DFT results

Cu2HgSiSe2S2 (space group C2), (100) surface, ending in half a plane of Cu over Se, from the bulk band edges / HSE / VBM depth below vacuum: 5.33 eV
Ra2In2O5 (space group Ima2, no. 46), Ra_In center, site 4b at 0.25 0.56 0.02, in the growth that favours it most / r²SCAN with HSE06 band edges (remark: further charges may be stable) / defect formation energy with EF halfway between the VBM and CBM: 1.57 eV
GdV0.5Fe0.5O3 (space group Pnma), random alloy / r²SCAN+U / cell volume per atom: 11.5 A^3/atom
α-magnesium arsenide, Va_Mg center / r²SCAN with HSE06 band edges / E_ZPL (electron capture, initial charge -1): 1.12 eV / lattice relaxation energy for electron capture by the -1 charge state: 0.29 eV / mean energy of the phonons coupled to electron capture by a center of charge -1: 33 meV / lower-bound Huang-Rhys factor for capture of an electron by the defect with charge -1: 8.8 / classical electron capture barrier for charge state -1: 0.61 eV / luminescence peak if a centre of charge -1 captures an electron radiatively: 0.84 eV
SiGe, He hopping between interstitial positions, ordered zinc-blende, q=0 / CCSD(T) embedded in RPA+ (remark: The region's orbitals weren't clearly set apart from the rest in both structures, so the two regions may not be alike; The program warned of embedding_orbital_count_uncertain) / ΔEm for three-dimensional migration: 0.72 eV
MgZn7Se8 (space group F-43m), Al on Zn's site, site 24g at 0 0.25 0.25 / DD-RSH-CAM / ε(+/0) − Ev: 3.14 eV / Ec − ε(+/0): 0.02 eV
HfSnO4 (space group Cmmm, no. 65), Sn_i center / r²SCAN with HSE06 band edges (remark: further charges may be stable) / emission linewidth at 300 K for hole capture by the +2 charge state: 0.63 eV
RbLiHfS3 (space group Cmcm), Co on Hf's site / r²SCAN with HSE06 band edges / ε(2+/+) − Ev: 0.38 eV / Ec − ε(2+/+): 2.13 eV / ε(+/0) − Ev: 0.60 eV / Ec − ε(+/0): 1.92 eV / ε(0/−) − Ev: 0.72 eV / Ec − ε(0/−): 1.80 eV
AgGa3As2Se2 (space group P-4m2), Mg on Ga's site, site 2f at 0.5 0.5 0.26 / r²SCAN with HSE06 band edges / ε(0/−) − Ev: 0.05 eV / Ec − ε(0/−): 0.89 eV
Sr2ZrO4 (space group Pbam), O vacancy, site 4g at 0.21 0.05 0 / DD-RSH-CAM (remark: further charges may be stable) / ε(2+/+) − Ev: 4.17 eV / Ec − ε(2+/+): 2.38 eV / ε(+/0) − Ev: 5.13 eV / Ec − ε(+/0): 1.42 eV
K2Na4Be2O5 (space group P42/mnm, no. 136), O_i center / r²SCAN with HSE06 band edges (remark: further charges may be stable) / ε(0/2−) − Ev: 2.53 eV / Ec − ε(0/2−): 1.62 eV
Sr3BiP(010) (space group Pnma, no. 62), outermost layer a half-occupied layer of SrBi, subsurface Sr, from the bulk band edges / HSE / VBM depth below vacuum: 3.92 eV
TiO1.875Se0.125 (space group Pbca), random alloy / r²SCAN / ΔHf: -3.09 eV/atom
CrGeSbO6(100) (space group P42nm, no. 102), outermost layer 3 O, subsurface CrGeSb, from the bulk band edges / r²SCAN+U / VBM depth below vacuum: 7.93 eV
TaPdTe5 (space group Cmcm) / r²SCAN+rVV10 / exfoliation energy: 21.4 meV Å⁻² / exfoliation energy: 88 meV/atom / Fermi-level DOS of the isolated layer: 0.18 per eV per atom / single-layer work function Φ: 4.84 eV / layer height h from lowest to highest nucleus: 4.43 Å
La3Cu3Sb4 (space group I-43d, no. 220), Mg_La center / r²SCAN with HSE06 band edges / ε(0/−) − Ev: 0.02 eV / Ec − ε(0/−): 0.51 eV